Simulation summary

compound  symmetry  theory  calculated E$_g$ [eV]
BrO$_3$Rb  R3m, #160  r2SCAN+D3(BJ)-ATM  4.33